Computed values

| formula | case | functional | remark | result |
|---|---|---|---|---|
| substitutional Ni on a top-layer Si site of the Si/Ti-terminated C54 TiSi2(131) surface | axes a < b < c, Ni relaxes off the site | rev-vdW-DF2 | this method missed its lab check on pure metals | formation energy of substitutional Ni with respect to elemental solid Si and ferromagnetic bulk Ni 0.82 eV; impurity segregation energy, E(this site) − E(same site type 4.6 Å deep) -0.30 eV |
| In substituting for one Si atom at a depth of 1.6 Å in Ni/Si-terminated NiSi(010) | axes b < a < c | rev-vdW-DF2 | this method missed its lab check on pure metals; metastable, as a structure with a displaced host atom lies lower | ΔE for host + InH3(g) → host with In in place of one Si + 3/2 H2(g) + Si(s) -0.65 eV; impurity segregation energy, E(this site) − E(same site type 5.0 Å deep) 0.06 eV |
| one scandium atom incorporated on the zirconium sublattice of ZrSi2 at 4.6 Å below the silicon-terminated (021) face | axes c < a < b | rev-vdW-DF2 | this method missed its lab check on pure metals | E_sub (Sc replacing Zr, solid Sc and Zr as references) 0.34 eV |
| one Nb atom filling a single Mo vacancy 5.0 Å beneath the Si-terminated (112) facet of tetragonal-phase MoSi2 | - | BEEF-vdW on rescaled rev-vdW-DF2 geometries | the same calculation in rev-vdW-DF2 missed its lab check on pure metals | E_sub (Nb replacing Mo, solid Nb and Mo as references) 0.30 eV |